Calculated properties

We ran r²SCAN on Mg2NiB2 in P4/mbm and found that its shear modulus is 87.8 GPa and its E is 213 GPa.
When Nb$_{3}$TiPS$_{5}$ in P2$_{1}$ is calculated with r²SCAN, the formation energy per atom is -1.33 eV/atom.
We ran HSE on Ge$_{2}$TcO$_{6}$ in Pnnm and found that its net spin moment is 0.00 μ_B/atom.
When ZnBa$_{2}$O$_{3}$ in C2/c is calculated with r²SCAN, the B$_{0}$ is 83 GPa.
When Sc(AsF6)F2 in P-1 is calculated with r2SCAN+rVV10, the formation energy per atom is -3.08 eV/atom.
When SmK$_{3}$Sb$_{2}$ in Ibam is calculated with HSEsol, the mean atomic volume is 41.8 Å³/atom.
We ran HSE on Li12AgTi5Si6O29 in P4mm and found that its calculated E$_{g}$ is 2.18 eV.
We ran r²SCAN on AlCuTeSe in Cc and found that its calculated density is 5.06 g cm⁻³, its energy above the convex hull of competing phases is 16 meV atom⁻¹ and its cohesive energy per atom is 3.64 eV/atom.
We ran r2SCAN+rVV10 on Mn$_{2}$Y$_{2}$Te$_{5}$ in C2/m and found that its mean atomic volume is 33.0 Å³/atom.
We ran r2SCAN+U on Ru2VO6 in Pnnm and found that its mean atomic volume is 10.3 Å³/atom.
When GaCoSr$_{2}$O$_{5}$ in P1 is calculated with r2SCAN+U, the shear modulus is 54 GPa and the E is 141 GPa.
When Mn2PdGa8 in P4/mmm is calculated with r²SCAN, the largest local moment is 2.48 μ_B, the magnetisation μ$_{0M}$ is 0.02 T, the Fermi-level spin polarization magnitude is 11 % and the energy by which FM order is favored over the best competing order is -182 meV per magnetic atom.
We ran HSE on NiLi$_{2}$P$_{4}$O$_{12}$ in Pnma and found that its formation energy per atom is -2.26 eV/atom.
We ran r²SCAN on GaCuFe in P6$_{3}$/mmc and found that its net spin moment is 0.00 μ_B/atom.
When Hf8N5 in P-4m2 is calculated with r²SCAN, the shear modulus is 92 GPa and the E is 242 GPa.
We ran r²SCAN on GaInSrO$_{4}$ in Pmn2$_{1}$ and found that its mean atomic volume is 12.1 Å³/atom.
When MoCrB4 in R3m is calculated with r²SCAN, the formation energy per atom is -0.38 eV/atom.
We ran r²SCAN on Sn$_{3}$AlBa in P$\bar{6}$m2 and found that its formation energy per atom is -0.30 eV/atom.
We ran r²SCAN on a FeYSi$_{2}$(150) slab in Cmcm and found that its E$_{surf}$ is 1.24 J m⁻².
We ran r2SCAN+rVV10 on InSi$_{2}$Sb in I4/mmm and found that its calculated density is 4.73 g cm⁻³, its energy above the convex hull of competing phases is 340 meV atom⁻¹, its cohesive energy per atom is 3.53 eV/atom and its density of states at the Fermi level is 0.31 per eV per atom.
When NiZnY$_{2}$Se$_{5}$ in P1 is calculated with r2SCAN+rVV10, the net spin moment is 0.02 μ_B/atom.
We ran GGA-PBEsol on TaCr2AlC2 in P63/mmc (remark: the magnetic order is undecided) and found that its net spin moment is 0.00 μ_B/atom.
We ran r2SCAN+rVV10 on SnReCl6 in P-31c and found that its calculated density is 3.79 g cm⁻³, its energy above the convex hull of competing phases is 45 meV atom⁻¹ and its cohesive energy per atom is 3.43 eV/atom.
When tungstic oxide in P6$_{3}$ is calculated with HSE, the calculated E$_{g}$ is 3.26 eV. Measurements on WO3 (P21/c) find a band gap of 2.8 eV (approximate).